Simulation summary

r2SCAN+rVV10 predicts that tetragonal Ba3SnCl8 in I4/mmm has a formation energy per atom of -2.5 eV per atom. r2SCAN+rVV10 predicts that rhombohedral Cs2Lu7CCl18 in R-3 has a theoretical density of 4.89 g/cc. DFT (r2SCAN) gives orthorhombic LuNiGa2 in Cmcm a 4s-projected electron count per Ga site in the occupied bands of 1.0, a barycentre of the filled part of the Ga 4s band referenced to the Fermi energy of -6.82 eV, a 4p-projected electron count per Ga site in the occupied bands of 2.3 and a barycentre of the filled part of the Ga 4p band referenced to the Fermi energy of -3.18 eV. r2SCAN+rVV10 predicts that monoclinic C8H8Br2O in P21 has a 2p-projected electron count per C site in the occupied bands of 2.7, a C 2p-band center vs. VBM (occupied states) of -4.87 eV, a 1s-projected electron count per H site in the occupied bands of 0.6, a H 1s-band center vs. VBM (occupied states) of -5.15 eV, a 2p-projected electron count per O site in the occupied bands of 4.6 and an O 2p-band center vs. VBM (occupied states) of -5.48 eV.